DFT results

transition-state theory on HSE06-D3(BJ)//r2SCAN+rVV10 gives the reaction Ru(PhEt)(Et-chd) → Ru(PhEt)* + Et-chd (Ru(PhEt)(Et-chd) = (1-ethyl-1,4-cyclohexadiene)(ethylbenzene)ruthenium) at a full inhibitor layer of trimethoxy(propyl)silane (bound by Si(nPr)(OMe)3 + H* → SiC5H13O2* + CH4O; 2.8 per nm²) on amorphous SiO2 with 4.1 OH per nm² (1.45 nm² cell, gas at 10 Pa) (remark: not checked against measurements; crowded by its periodic images; from a constrained structure, not a true saddle; one patch of a glass that a learned potential made; the slab has a lower form; with estimated vibrations) a log10 of the rate constant from the adsorbed state in s⁻¹ at 250 °C of -45.4.